Calculated properties

Crystal & Case & Theory & Remark & ¹⁷O QCC (C_Q) [MHz] \\
\hline
amorphous 2:1:1 indium-gallium-zinc oxide & O atom (bonded to 3 In and 1 Ga; 2.91 Å from the defect) at interstitial H (charge -1; as a hydroxyl; nearest metals Zn at 2.4 Å, Ga at 2.9 Å, In at 2.9 Å, In at 2.9 Å and In at 3.0 Å) & LAK on r2SCAN geometries & such values missed their lab check; a learned potential made the glass; it may ionize in a larger cell; metals trap two of the electrons, and in HSE06 such forms are almost never as stable as charge +1 & 1.76 \\